First-principles data

At the hybrid DFT (HSE06) level, monoclinic Mg2NbN3 (space group P21/c, #14) shows a computed least direct gap of 2.22 eV. At the hybrid DFT (HSE06) level, monoclinic Cu2SiSe3 (space group Cc, #9) shows a computed least direct gap of 1.40 eV.